Q: What does r²SCAN give for orthorhombic NiCuAl (Cmcm)?
A: The B0 is 170 GPa.

Q: What does r²SCAN give for cubic AgSi26C27 (F-43m)?
A: The modulus of rigidity is 166 GPa and the E-modulus is 398 GPa.

Q: What does r²SCAN give for SrGa2O4 (P21/c)?
A: The B0 is 83 GPa.

Task: estimate the r²SCAN result for the (10-10) surface of hexagonal Li2O2 (P63/mmc).
Answer: Ead of H2O on a metal(loid) cation -0.56 eV, Ead of NH3 on a metal(loid) cation -0.44 eV and E_ads(H2O) − E_ads(NH3) on a metal or metalloid ion -0.12 eV

Q: What does r²SCAN give for orthorhombic CuSbSe(301) surface (Pnma)?
A: The E_surf is 0.33 J/m^2.

Q: What does r²SCAN give for hexagonal Sm2RuGa3 (P6_3/mmc)?
A: The enthalpy of formation is -0.69 eV per atom.

Q: What does r²SCAN give for hexagonal Os3Rh (P-6m2)?
A: The enthalpy of formation is 0.01 eV per atom.

Q: What does r2SCAN+rVV10 give for monoclinic PdSO3 (palladium(II) sulfite) (C2/m)?
A: The net magnetization is 0.00 μ_B/atom.

Q: What does G0W0 with spin-orbit coupling give for tetragonal Zn2SeS (P-4m2)?
A: The computed energy gap is 3.01 eV.

Task: estimate the r²SCAN result for hexagonal TbDy(0001) surface (P-6m2) (remark: on the Dy side of (0001), with the saddle 0.25 eV below the gas).
Answer: dissociative adsorption barrier of gas-phase NH3 (r2SCAN) 0.00 eV

Q: What does r2SCAN+rVV10 give for LiNbO3-type ZnSnO3 (R3c)?
A: The computed energy gap is 2.02 eV.
Experiment gives it a band gap of 3.4 eV.

Q: What does r²SCAN give for tetragonal GeSiO4 (I-4)?
A: The electronic contribution to the dielectric constant from r2SCAN is 2.39.